Computed values

Within r2SCAN+rVV10, the (10-10) face of wurtzite-phase ZnO, initially adsorbate-free, following hydrogen uptake of 1.5 atoms/nm² (surface unit cell of 1.34 nm²) is found to have a number of cleaved back bonds in the supercell of 0.0. the Si dangling bond with one back bond each to Ge, O and Si near the SiO$_{2}$/Si$_{0.5}$Ge$_{0.5}$(001) interface (Si$_{0.5}$Ge$_{0.5}$ strained to Si) (0.7 Å into the Si0.5Ge0.5 from interface 2, total charge +1, reaction: among the atoms of Si-H + H in a bond of the channel, a step that breaks Si-H and Si-H and forms Si-Si and H-H) was studied in DFT-r2SCAN (remark: one path at one site in one model; the same calculation in HSE06 missed its lab check), where its E$_{FS}$ − E$_{IS}$ equals 0.42 eV. Within PBE0-D3(BJ), gaseous [Sn(NEtMe)2]2 is found to have a shortest Sn-N distance, centre to ligand of 2.068 angstrom, a longest Sn-N bond length, centre to ligand of 2.286 angstrom, a q(Sn) of the central atom, IAO of 0.64 e, a QTAIM charge on the central Sn of 1.16 e and a r(M···M) between the two central atoms of 3.449 angstrom. Within DFT-r2SCAN, a Ga atom (bonded to 4 O; 2.71 Å from the defect) at an O vacancy holding two H (charge +2; as one H on metal and a hydroxyl; the missing O was bonded to 1 In, 1 Ga and 1 Zn; nearest metals Zn at 1.9 Å, In at 2.1 Å, Ga at 2.7 Å, Zn at 3.4 Å and Zn at 3.4 Å) in amorphous InGaZnO$_{4}$ with a low mass density of 5.53 g cm⁻³ (remark: such values missed their lab check; a learned potential made the glass) is found to have a quadrupole interaction constant C_Q of the ⁷¹Ga nucleus of 21.3 MHz and an electric field gradient asymmetry parameter of 0.68. A $\mathrm{Re_{Si}}$ center in β-silicon nitride was studied in DFT-HSE06, where its distance between Re and its nearest neighbor N in the -1 charge state equals 1.89 angstrom, its Re off-site displacement, q = -1 equals 0.41 angstrom, its distance between Re and its nearest neighbor N in the -3 charge state equals 1.68 angstrom, its Re off-site displacement, q = -3 equals 0.84 angstrom, its distance between Re and its nearest neighbor N in the -4 charge state equals 1.78 angstrom and its Re off-site displacement, q = -4 equals 0.89 angstrom. Within DFT-PBEsol, (Be, Ge)-codoped w-AlN with Be on 16.7% and Ge on 16.7% of cation sites (σ = 0, monodomain, single SQS configuration, Al$_{32}$Be$_{8}$Ge$_{8}$N$_{48}$) (remark: not checked against measurements) is found to have a stress-form piezoelectric constant (e33) of 1.26 C m⁻², a stress-form piezoelectric constant (e31) of -0.49 C m⁻², a stress-form piezoelectric constant (e15) of -0.27 C m⁻² and a piezoelectric stress constant e$_{31}$,f of a clamped thin film of -0.83 C m⁻². Within DFT-HSE06, As on O's site in rutile GeO2 [P42/mnm] is found to have a distance between As and its nearest neighbor O in the +5 charge state of 1.78 angstrom, an As off-site displacement, q = +5 of 1.36 angstrom, a distance between As and its nearest neighbor O in the +3 charge state of 1.82 angstrom, an As off-site displacement, q = +3 of 1.15 angstrom, a distance between As and its nearest neighbor O in the +1 charge state of 1.92 angstrom and an As off-site displacement, q = +1 of 0.72 angstrom. Within optB88-vdW//rev-vdW-DF2, the RuO(acac)/Ru(0001) adsorption system (acac: acetylacetonate) (remark: the same calculation in rev-vdW-DF2 missed its lab check) is found to have a formation energy referenced to solid Ru and gas-phase CH$_{4}$, H$_{2}$O and H$_{2}$ of 4.46 eV.